Computed values

When the reaction NiCp(NO)* → Ni(Cp)* + NO* on Al/Ni-terminated NiAl(110) precovered with 22.4 Ni per nm² (simulation cell of 0.94 nm² in the surface plane) is calculated with RPBE//rev-vdW-DF2 (remark: the surface itself rearranges; the layer rearranges into a higher form than its reference, and a lower one may exist; an adsorbed state may be short-lived), the barrier height from the adsorbed reactant to the transition state is 0.98 eV.
When the reaction CH3OH* → CH3O* + H* on Ir(111) precovered with 2.9 PF3 per nm² (1.03 nm² cell) is calculated with rev-vdW-DF2 (remark: this method missed its lab check on clean surfaces' barriers), the barrier height from the adsorbed reactant to the transition state is 0.80 eV, the ETS − E(separately adsorbed products) is 0.58 eV and the transition-state energy relative to that on the clean surface, both referenced to the gas phase is 0.05 eV.
We ran optB88-vdW//rev-vdW-DF2 on SiHCl3* dissociation to SiCl3* and H* on CH3CH(CH3)O-precovered (4.4 nm⁻²), Si-terminated C54-TiSi2(111) (simulation cell of 1.36 nm² in the surface plane) (remark: the same calculation in rev-vdW-DF2 missed its lab check on clean surfaces' barriers; the surface itself rearranges; the layer rearranges into a lower form than its reference; the layer has a lower arrangement that the search missed; the barrier may be too high, as the path starts above the reactants' lowest state; counts from the reactant's rearranged layer; the top may be too high, as its layer is in a higher form than the reactant's; the search may have missed a lower arrangement of the layer; the barrier may be too low, as DFT didn't follow the whole path) and found that its barrier height from the adsorbed reactant to the transition state is 1.57 eV.
When the SiH3SiHSiH3–H bond-breaking step Si3H8* → SiH3SiHSiH3* + H* on Ni-terminated δ-Ni2Si(100) (b < a < c) with 13.4 Si nm⁻² preadsorbed (simulation cell of 1.05 nm² in the surface plane) is calculated with rev-vdW-DF2 (remark: this method missed its lab check on clean surfaces' barriers), the barrier height from the adsorbed reactant to the transition state is 0.45 eV and the apparent activation energy relative to the gas-phase reactant is -0.17 eV.